DFT results

Compound; Space group; System; lab value; Method; Remark; Result
Co3Pt4Cu5 intermetallic; No. 156; -; -; HSE12s; doubtful: the cell isn't fully relaxed; "density of states within about 0.4 eV of the Fermi level 0.378 states/eV per atom; spin polarisation near the Fermi level -24.24 %; largest spin moment on one atom 2.420 μB"
SrCa3Zn2N2As2; Pm; -; -; PBEsol; -; "onset of strong absorption (10 per μm) 2.043 eV; reflectance at 589 nm 39.85 %; refractive index at 589 nm 4.312; extinction coefficient at 589 nm 0.677; refractive index at 193 nm 1.463; extinction coefficient at 193 nm 1.812"
WCu7; Fm-3m; -; -; HSE06; -; lowest optical phonon at the zone centre (negative if imaginary) 49.82 cm⁻¹
lanthanum manganese aluminum sulfide La3MnAlS7; No. 173; magnetic ordering: ferromagnetic; -; vdW-DF; -; largest spin moment on one atom 4.255 μB
CH4N2Se; P21212; -; -; HSE06+D3; doubtful; hole mass (harmonic mean over directions) 1.365 m_e
Cr1 Cs1 S7 Sb2; No. 5; -; -; LDA+U; -; theoretical band gap 1.4 eV
zinc aluminum tin nitride ZnAl2SnN4; No. 6; +1% (001) biaxial strain; -; HSE06@PBE; -; theoretical band gap 2.1 eV
Al3SbAs2; P-3m1; -; -; HSE06; -; theoretical band gap 0.0 eV
Cr6In6P2N; C2/m; -; -; PET-OMat-S (machine-learned potential); without LO-TO splitting; highest zone-center phonon frequency 513 cm⁻¹
La8 S3 Sb2 Sc2 Se1; No. 12; constrained to the La8Al2Sb2SeS3 lattice; -; LDA; -; density of states within about 0.4 eV of the Fermi level 1.124 states/eV per atom
Ir2AgCuAl6 intermetallic; No. 156; constrained to the Ni2AgCuAl6 lattice; -; LDA; -; theoretical band gap 0.0 eV
beta-BaCu2S2; -; -1.5% [110] uniaxial strain; -; vdW-DF-cx; without LO-TO splitting; highest zone-center phonon frequency 299 cm⁻¹
indium aluminum arsenide InAl3As4; No. 13; -; -; r2SCAN; doubtful: it includes the strain energy of another functional's geometry; formation energy -0.2 eV per atom
IrNi5 intermetallic; No. 12; -; -; r2SCAN; doubtful; volume 11 Å³ per atom
cesium rubidium platinum hydride CsRbPtH4; No. 119; ε = +2% along [100], all other strain components zero; -; HSE06; -; theoretical band gap 3.5 eV
Sn3Te; P4/mmm; -; -; r2SCAN+rVV10; -; volume 30 Å³ per atom
rubidium lead chloride Rb2PbCl4; No. 12; -; -; PBEsol; -; formation energy -1.6 eV per atom
Mo3 Se2 Te6 Ti1; No. 156; constrained to the ZrMo3Se2Te6 lattice; -; HSE06; -; density of states within about 0.4 eV of the Fermi level 0.116 states/eV per atom
magnesium mercury sulfide MgHgS2; No. 156; -; -; PBEsol; -; mean electron effective mass 0.11 electron masses
scandium bismuth oxide ScBiO4; No. 65; -; -; WC; -; median energy of the optical transitions 6.045 eV
In2 S1 Se1; No. 187; -; -; r2SCAN+D4; -; mean electron effective mass 0.16 electron masses
barium silver chromium telluride BaAgCrTe3; No. 11; magnetic ordering: ferromagnetic; -; MS1; doubtful: it includes the strain energy of another functional's geometry; formation energy -0.8 eV per atom
lanthanum tantalum silicide LaTa2Si2; No. 139; -; -; PBEsol; -; theoretical band gap 0.0 eV
SrIr3Ga2 intermetallic; No. 191; +3.38% [1-100]/[11-20] shear strain; -; r2SCAN; doubtful; density of states within about 0.2 eV of the Fermi level 0.476 states/eV per atom
B1 C1 Zr2; No. 63; constrained to the Zr2BN lattice; -; r2SCAN; -; "density of states within about 0.2 eV of the Fermi level 0.328 states/eV per atom; shear modulus (Hill average) 157.2 GPa; Young's modulus (Hill average) 387.1 GPa; Poisson's ratio (Hill average) 0.231; longitudinal speed of sound in a polycrystal 8.246 km/s; transverse speed of sound in a polycrystal 4.875 km/s"
Hf5Cd4Al intermetallic; No. 123; +1.5% (001) biaxial strain; -; r2SCAN; -; strain normal to the (001) plane -2.051 %
PdNiSn intermetallic; No. 189; -; -; MACE-MPA-0 (machine-learned potential); -; formation energy -0.3 eV per atom
BaLaMn2S5; P4/mmm; at 2 GPa; -; HSE06; -; net magnetic moment 1.0 μB per atom
Cu6V2S4TeSe3; Cm; +1% biaxial strain in the (001) plane; -; SevenNet-0+D3(BJ) (machine-learned potential); -; volume 20 Å³ per atom
famatinite Cu3SbS4; I-42m; -0.8% uniaxial strain along [110]; unstrained Cu3SbS4 (famatinite, I-42m): band gap 0.74 eV (298 K); r2SCAN; -; theoretical band gap 0.0 eV
Hg4 Se1 Te4 Zn1; No. 160; +1% [0001] uniaxial strain; -; PBE0-1/3; -; theoretical band gap 1.0 eV
yttrium copper oxide YCu2O4; No. 88; -; -; SevenNet-0 (machine-learned potential); -; lowest optical phonon at the zone centre (negative if imaginary) 133.4 cm⁻¹